First-principles data

DFT-r2SCAN gives the (100) face of NbWO4 [#65] (film 14.0 angstroms in thickness) a mean distance to the nearest neighbour of 1.964 Å, a distance between the film's outermost nuclei of 13.68 Å and a shortest distance between two atoms of 1.814 Å.
DFT-PBE gives the (100) face of Ga5PAs2Sb2 [#44] (film 8.3 angstroms in thickness) a mean distance to the nearest neighbour of 2.476 Å, a distance between the film's outermost nuclei of 7.183 Å and a shortest distance between two atoms of 2.355 Å.
DFT-PBEsol gives the (11-20) face of CoAg2Sn2 [#187] (film 8.8 angstroms in thickness) a mean distance to the nearest neighbour of 2.619 Å, a distance between the film's outermost nuclei of 6.780 Å and a shortest distance between two atoms of 2.492 Å.
DFT-PBEsol gives the (010) face of ordered Ta0.5Nb0.5 [#65] (film 11.6 angstroms in thickness) a mean distance to the nearest neighbour of 2.775 Å, a distance between the film's outermost nuclei of 9.121 Å and a shortest distance between two atoms of 2.756 Å.
DFT-PBEsol gives the (100) face of alpha-PbO2-type TiO2 (film 9.1 angstroms in thickness) a mean distance to the nearest neighbour of 1.837 Å, a distance between the film's outermost nuclei of 8.854 Å and a shortest distance between two atoms of 1.769 Å.
DFT-PBEsol predicts that the (001) face of high-temperature clinoenstatite (MgSiO3) [#15] (film 4.9 angstroms in thickness) has a mean distance to the nearest neighbour of 1.698 Å, a distance between the film's outermost nuclei of 3.654 Å and a shortest distance between two atoms of 1.603 Å.
DFT-PBE predicts that the (110) face of LaNO4 [#141] (film 7.5 angstroms in thickness) has a mean distance to the nearest neighbour of 1.571 Å, a distance between the film's outermost nuclei of 6.665 Å and a shortest distance between two atoms of 1.328 Å.
DFT-PBEsol predicts that the (001) face of RuPd2NiGe2 [#115] (film 6.4 angstroms in thickness) has a mean distance to the nearest neighbour of 2.529 Å, a distance between the film's outermost nuclei of 4.272 Å and a shortest distance between two atoms of 2.490 Å.